Formula & Symmetry & Case & Functional & Remark & Result \\
\hline
Hf₂Zr₅C₃N₄ & Cm & - & HISS & - & density of states within about 0.4 eV of the Fermi energy 0.173 states/eV per atom \\
AgInGeSe₄ & I4̄ & neutral V_Ag, 35-atom cell, from the pure elements & hybrid DFT (HSE06) & doubtful: it includes the strain energy of another functional's geometry & defect formation enthalpy ΔHf 1.79 eV \\
(112̄0)-oriented SrHOCl surface & P6₃mc & 6.2 Å film & HISS & - & ionization potential 7.52 eV \\
GeSi₃C₃Sn & P3m1 & neutral V_C (site 2 of 6), 48-atom cell & r2SCAN+SOC & - & density of states within about 0.4 eV of the Fermi energy 0.117 states/eV per atom \\
β-TaNO & - & Zr_Ta, 1 in 8 & DFT (r2SCAN) & - & lattice parameter a 5.008 Å; lattice parameter b 5.093 Å; unit-cell edge length c 5.165 Å; ⟨d⟩ from the doped site to its 7 NNs 2.177 Å; per-atom volume change ΔV/V0 1.540 % \\
Pt-Ni-Cu-Al compound PtNi₃Cu₂Al₄ & P3m1 & Ga_Al (next to 3 Al, 2 Ni and 3 Pt), 1 in 16 & DFT (PBEsol) & - & substitutional energy 0.35 eV \\
cesium vanadium fluoride Cs₂VF₄ & I4/mmm & (100) slab, 8.5 Å film & r2SCAN+D3(BJ)-ATM & not the ground state & electron affinity 0.48 eV \\
Rb3LuF6 & C2/m & (010) surface, 13.1 Å film & DFT (r2SCAN) & - & ionization potential 6.67 eV \\
Pt-Al compound Pt₅Al & P6̄2m & - & PET-OMat-S (machine-learned potential) & - & bulk modulus 221 GPa \\
thallium indium fluoride TlInF₃ & I4/mmm & - & DFT (PBEsol) & - & mh* (harmonic average over directions) 2.667 mₑ; elastic stiffness constant C11 90.05 GPa; elastic stiffness constant C12 10.57 GPa; elastic stiffness constant C13 30.35 GPa; elastic stiffness constant C33 71.07 GPa \\
barium lanthanum nickel arsenide BaLaNi₂As₂ & P3̄m1 & (112̄0) slab, 6.2 Å film & DFT (r2SCAN) & - & work function φ 3.26 eV \\
lanthanum vanadium nitride LaVN₂ & P3₁ & - & DFT (PBEsol) & - & density of states within about 0.4 eV of the Fermi energy 0.613 states/eV per atom \\